Simulation summary

a shorted capacitor of wurtzite Al0.67Sc0.33N (0001) on Pt(111) and under Zr-ended ZrN(111), 8 cation planes thick, ordered alloy with zigzag chains of the rarer cation, fcc Pt and rock-salt ZrN strained to fit the film, abrupt single-domain model, polarized toward the top interface, at the interface that the polarization points toward by r2SCAN+rVV10 (remark: not checked against measurements) → surface density of contacts between the film's Sc and the electrode's Zr 10.9 per nm², d_min(Sc_film–Zr_electrode) 3.19 Å, average length of interfacial contacts between Sc atoms of the film and Zr atoms of the electrode 3.19 Å